First-principles data

* BeCdZn2S4 (R3m): DFT (r2SCAN) formation energy from the elements -0.94 eV/atom
* ordered Sn0.1Ge0.9 (Cm, monoclinic): hybrid DFT (HSE06) formation energy from the elements 0.02 eV/atom